Calculated properties

Within DFT-PBEsol, a neutral vacancy on the hafnium sublattice (V<sub>Hf</sub>) in TlHfS<sub>2</sub>F (space group P2<sub>1</sub>/m) (supercell size: 30 atoms, reference: pure elements) is found to have an E<sub>f</sub> of 8.9 eV.
Within r2SCAN+rVV10, Si substituting for B in RbBC4N4 (space group I41/a) (1 in 4) (remark: doubtful: the cell isn't fully relaxed) is found to have a calculated width of the largest electronic gap close to E<sub>F</sub> of 3.991 eV and a calculated E<sub>LUMO</sub> − E<sub>HOMO</sub> of 1.105 eV.
Within HISS, Ta3WMo2 (space group P4/mmm) is found to have an electronic density of states near the Fermi level (within about 0.2 eV) of 0.654 states/eV per atom.
Within BEEF-vdW, iron on the cobalt site (Fe<sub>Co</sub>) (site 1 of 3) in Co<sub>7</sub>B<sub>3</sub> (space group P6<sub>3</sub>mc) (substitution level 1/28) is found to have an electronic density of states near the Fermi level (within about 0.4 eV) of 0.976 states/eV per atom, a spin polarisation in the vicinity of the Fermi level of -56.56 %, a total spin magnetic moment of the cell of 30.22 μ_B and a maximum atom-resolved spin moment of 2.022 μ_B.
Within DFT-PBEsol, a neutral Tl vacancy in DyTl (space group Pm-3m) (32-atom cell) is found to have an average outward movement of the atoms coordinating the defect site of -0.041 angstrom and a max. displacement of host atoms of 0.058 angstrom.
Mg<sub>3</sub>Zr<sub>4</sub> (space group I4/mmm) was studied in PET-MAD-S 1.6 (machine-learned potential) (remark: doubtful: this method may have relaxed the cell to another structure than the given one), where its mean atomic volume equals 23 A^3/atom.
Within DFT (r2SCAN), germanium on the antimony site (Ge<sub>Sb</sub>) in α-MgAgSb (substitution level 1/8) is found to have a substitutional energy of 0.7 eV.
Magnesium on the indium site (Mg<sub>In</sub>) in Hf<sub>2</sub>Nb<sub>2</sub>In (space group I4/mmm) (substitution level 1/5) was studied in vdW-DF2 (remark: doubtful: it includes the strain energy of another functional's geometry), where its substitutional energy equals 0.0 eV.
a (1 0 0)-oriented Pd<sub>5</sub>Ag<sub>4</sub> surface (space group I4/mmm) (t<sub>film</sub> = 16.8 Å) was studied in HSEsol, where its calculated E<sub>gap</sub> equals 0.0 eV.
Within DFT-PBEsol, a (10-11)-oriented RhPd<sub>4</sub> surface (space group R-3m) (t<sub>film</sub> = 9.4 Å) is found to have an electronic density of states near the Fermi level (within about 0.2 eV) of 2.005 states/eV per atom.
Within DFT (r2SCAN), SrCaU<sub>2</sub>O<sub>8</sub> (space group P2/m) is found to have a density of 7.649 g/cm3, a ⟨d<sub>NN</sub>⟩ of 2.165 angstrom, a unit-cell parameter a of 6.456 angstrom, a lattice parameter b of 3.892 angstrom, a c-axis lattice parameter of 6.749 angstrom and a conventional unit cell angle β of 110.5 °.
a (1 0 0)-oriented HgP<sub>2</sub> surface (space group Pna2<sub>1</sub>) (t<sub>film</sub> = 4.9 Å) was studied in hybrid DFT (HSE06), where its ⟨d<sub>NN</sub>⟩ equals 2.276 angstrom, its film thickness (nucleus to nucleus) equals 2.734 angstrom and its minimum nearest-neighbour distance equals 2.168 angstrom.
NaLiTe (space group P-62m) was studied in DFT (r2SCAN), where its formation energy per atom equals -1.2 eV per atom.
A two-dimensional (2D) nanosheet of HfPt<sub>2</sub>S<sub>6</sub> (space group R-3) (1-layer slab) was studied in optB88-vdW, where its IP equals 6.4 eV.
Within DFT (LDA), cobalt on the chromium site (Co<sub>Cr</sub>) (next to 1 Cr, 1 Se and 5 Te) in Cr<sub>5</sub>Te<sub>6</sub>Se<sub>2</sub> (space group C2/m) (substitution level 1/10) is found to have an electronic density of states near the Fermi level (within about 0.4 eV) of 0.513 states/eV per atom, a spin polarisation in the vicinity of the Fermi level of 51.83 %, a total spin magnetic moment of the cell of 25.75 μ_B and a maximum atom-resolved spin moment of 3.430 μ_B.
Within DFT (r2SCAN), TiPd<sub>2</sub> (space group I4/mmm) is found to have an electronic density of states near the Fermi level (within about 0.4 eV) of 0.594 states/eV per atom.
A neutral vacancy on the aluminum sublattice (V<sub>Al</sub>) (site 1 of 4) in GaAl<sub>4</sub>B<sub>3</sub>N<sub>8</sub> (space group Cm) (supercell size: 32 atoms) was studied in DFT-PBEsol (remark: doubtful: the cell, or its vacuum, may be too small for this result), where its total spin magnetic moment of the cell equals 1 μ_B and its maximum atom-resolved spin moment equals 0.411 μ_B.
Within rVV10, a sheet of W2S3Te (space group C2/m) (3 layers) (remark: doubtful) is found to have an average electron effective mass of 0.58 m0.
Within DFT (LDA), a (11-20)-oriented 4H hexagonal Ag surface (t<sub>film</sub> = 4.3 Å) (remark: doubtful: it includes the strain energy of another functional's geometry) is found to have a surface energy σ of 1.4 J/m^2. In experiments on Ag (Fm-3m), the mean surface energy is 1.13 J/m².
Ca<sub>2</sub>ScCu<sub>9</sub> (space group C2/m) was studied in MACE-MPA-0 (machine-learned potential), where its elastic constant C<sub>44</sub> equals 26.28 GPa, its Poisson's ratio from the Hill-averaged bulk and shear moduli equals 0.338, its longitudinal sound speed in the polycrystalline material equals 4.393 km s⁻¹, its transverse sound velocity v<sub>t</sub> of the polycrystalline aggregate equals 2.175 km s⁻¹ and its Θ<sub>D</sub> (elastic) equals 289.1 K.
AgSn4Se5 (space group I4/m) was studied in DFT-PBEsol, where its mean atomic volume equals 25 A^3/atom.
a (1 1 0)-oriented CdHgTe<sub>2</sub> surface (space group I-42d) (t<sub>film</sub> = 6.9 Å) was studied in r2SCAN+D3(BJ)-ATM, where its IP equals 5.2 eV.
Within OFR2, V<sub>2</sub>In (space group I4/mmm) is found to have an electronic density of states near the Fermi level (within about 0.2 eV) of 0.678 states/eV per atom and an average v<sub>F</sub> of 3.576 10⁵ m/s.
A neutral vacancy on the phosphorus sublattice (V<sub>P</sub>) in YbNi<sub>4</sub>P<sub>2</sub> (space group P4<sub>2</sub>/mnm) (supercell size: 28 atoms) was studied in DFT (r2SCAN), where its average outward movement of the atoms coordinating the defect site equals 0.063 angstrom and its max. displacement of host atoms equals 0.239 angstrom.